DFT results

Within rev-vdW-DF2, single Cr atom on unsupported 1H-phase TaS₂ monolayer with one substitutional O at an upper-face S site (at the site where it settles coming from above) (remark: the spin state depends on the k-mesh) is found to have a Hirshfeld magnetic moment of Cr of 2.63 μB and a net spin moment of 2.39 μB.